DFT results

Ag₅CuSn₂ (Pm, no. 6), gold atom occupying a silver lattice site (Au_Ag) (site 2 of 5), doped with 5% gold, biaxially strained by +0.8% in the ordered crystal's own (001) plane by DFT (PBEsol) → D(E) averaged from about 0.4 eV below to about 0.4 eV above EF 0.262 states/eV per atom
LaRhSb (P-62m) by DFT (PBE) → D(E) averaged from about 0.4 eV below to about 0.4 eV above EF 0.497 states/eV per atom
B2 CoFe (Pm-3m) by PW91 (remark: doubtful) → D(E) averaged from about 0.4 eV below to about 0.4 eV above EF 0.786 states/eV per atom, spin polarisation of the electronic states near the Fermi level -62.12 %
LaY3P4 (I4/mmm), neutral Y vacancy (site 2 of 2), 32-atom cell by WC → D(E) averaged from about 0.4 eV below to about 0.4 eV above EF 0.341 states/eV per atom
NbWS2Se2 (P3m1), neutral W vacancy, 24-atom cell by DFT (PBEsol) → D(E) averaged from about 0.4 eV below to about 0.4 eV above EF 0.657 states/eV per atom
NaTh₃ (Pm3̄m, no. 221), neutral sodium vacancy (V_Na), cell size N_atoms = 32 by DFT (PBEsol) → D(E) averaged from about 0.4 eV below to about 0.4 eV above EF 1.471 states/eV per atom
CGe₃ (P6₃mc, no. 186), neutral germanium vacancy (V_Ge) (next to 3 C), cell size N_atoms = 32 by DFT (r2SCAN) (remark: doubtful) → D(E) averaged from about 0.4 eV below to about 0.4 eV above EF 0.177 states/eV per atom
ordered Al₀.₂₅In₀.₅Ga₀.₂₅Te₀.₇₅Se₀.₂₅ (Immm, no. 71) by LAK → D(E) averaged from about 0.4 eV below to about 0.4 eV above EF 0.353 states/eV per atom
Hf3C2N (Immm), neutral N vacancy, 30-atom cell by DFT (PBEsol) → D(E) averaged from about 0.4 eV below to about 0.4 eV above EF 0.191 states/eV per atom
HfSi₂ (C2/c, no. 15), bismuth atom occupying a silicon lattice site (Bi_Si) (next to 4 Hf and 4 Si), 1/20 substitution by DFT (PBEsol) → D(E) averaged from about 0.4 eV below to about 0.4 eV above EF 0.300 states/eV per atom
ordered Ga₀.₅Al₀.₅P₀.₅Sb₀.₅ (R3m, no. 160), germanium atom occupying an antimony lattice site (Ge_Sb), dopant: Ge, 14.3% by DFT (PBE) → D(E) averaged from about 0.4 eV below to about 0.4 eV above EF 0.121 states/eV per atom
V₂Zr (I4₁/amd, no. 141), -1.2% biaxial strain in the (001) plane by DFT (r2SCAN) → D(E) averaged from about 0.4 eV below to about 0.4 eV above EF 1.738 states/eV per atom
As₂CrV (Pmc2₁, no. 26), phosphorus atom occupying an arsenic lattice site (P_As) (next to 2 As, 2 Cr and 4 V), dopant: P, 25% by DFT (r2SCAN) (remark: doubtful: the average over energy may be far from the value at the Fermi level itself, and can even change the other way) → D(E) averaged from about 0.4 eV below to about 0.4 eV above EF 0.728 states/eV per atom
CGeSi₂ (Pmm2, no. 25), antimony atom occupying a silicon lattice site (Sb_Si) (next to 2 Ge and 2 Si), 1/16 substitution by DFT (PBE) → D(E) averaged from about 0.4 eV below to about 0.4 eV above EF 0.148 states/eV per atom
Al₂Ir (P4/mmm, no. 123), nickel atom occupying an iridium lattice site (Ni_Ir), 1/8 substitution by DFT (r2SCAN) → D(E) averaged from about 0.4 eV below to about 0.4 eV above EF 0.303 states/eV per atom
L12 FePd₃, neutral iron vacancy (V_Fe), cell size N_atoms = 32 by DFT (r2SCAN) → D(E) averaged from about 0.4 eV below to about 0.4 eV above EF 0.698 states/eV per atom, spin polarisation of the electronic states near the Fermi level -37.17 %, maximum local spin moment 3.511 Bohr magnetons